{"formula": "titanium incorporated on the aluminum sublattice at the Σ5 (310) symmetric tilt grain boundary about [001] in CsCl-type RuAl", "case": "boundary loaded with 1.18 solute atoms per nm²", "xc": "r²SCAN", "remark": "not checked against measurements; the solute's site lies off the boundary plane", "E_seg (best site, relative to the matching site in bulk RuAl, negative if bound) [eV]": 0.12}